Simulation summary

According to r2SCAN+rVV10, the reaction O-H* + CoCp2 → O-Co(C5H5)* + CpH (CoCp2 = bis(cyclopentadienyl)cobalt) at a full inhibitor layer of bis(dimethylamino)dimethylsilane (bound by SiMe2(NMe2)2 + H* → SiC4H12N* + C2H7N; 2.1 per nm²) on amorphous SiO2 surface bearing 4.1 OH groups per nm² (cell footprint 1.45 nm²) (remark: not checked against measurements; one patch of a glass that a learned potential made; the slab has a lower form) has an E_TS relative to the separated reactants of 1.86 eV, an E_TS − E_IS, with the adsorbed state as initial state (IS) of 2.58 eV, a TS energy on the inhibited surface relative to that on the uninhibited surface, each at its best site of 1.84 eV, a ΔE_rxn (separated reactants → adsorbed products) of 0.40 eV and an E(separated products) − E(separated reactants) of 1.15 eV.